Simulation summary

Formula  Space group  Case  Method  Median optical transition energy [eV]
cubic YSeCl  F4̄3m, cubic  -  AM05  5.288
cubic InNaRb₂Cl₆  Fm3̄m, cubic  -  TASK  12.64
tetragonal SrKSb  P4/nmm, tetragonal  -  HSE06+BSE  2.995
Ba2HfS4  I4/mmm  -  r²SCAN+rVV10  5.433
cubic NaRbO  F4̄3m, cubic  -  MVS  7.021
cubic NbAlMgSrO₆  F4̄3m, cubic  -  evGW0@r²SCAN  9.862
orthorhombic NaIO₃  Pmn2₁, orthorhombic  -  HLE17  6.180
tetragonal NbNaO₃  P4mm, tetragonal  -  r²SCAN  6.101
tetragonal Zn₃MgO₄  I4/mmm, tetragonal  -  r²SCAN  9.020
tetragonal BiPbO₂I  I4mm, tetragonal  -  GGA-PBEsol  4.878
hexagonal NaBC  P6₃/mmc, hexagonal  -  TM  3.192
tetragonal GaSb₂O₄Br  P4/mmm, tetragonal  on the lattice of InSb2O4Br  r²SCAN  5.846
LiCa2NS  P4/mmm  -  HSE06+BSE  5.068
tetragonal InRbF₂Cl₂  P4/mmm, tetragonal  -  PBEsol+D3(BJ)  9.903
Sr3Lu2O5Te  P4/mmm  -  r²SCAN+rVV10  6.753
rhombohedral AlCuO₂  R3̄m, rhombohedral  -  r²SCAN  7.958
MgHgF4  P4/mmm  -  r²SCAN  11.55
BaHgF4  P4/mmm  -  AK13  12.43
cubic TiCs₂F₆  Fm3̄m, cubic  -  GGA-PBEsol  11.77
Na2HgTe2  I4/mmm  -  GGA-PBEsol  4.039
tetragonal AgYF₄  P4/mmm, tetragonal  on the lattice of LaAgF4  r²SCAN  11.16
tetragonal Mg₂SrSb₂  I4/mmm, tetragonal  -  HSE06+BSE  3.072
tetragonal BeTe  P4₂/mnm, tetragonal  -  evGW0@r²SCAN  6.481
monoclinic NbBiO₄  C2, monoclinic  -  GGA-PBEsol  5.745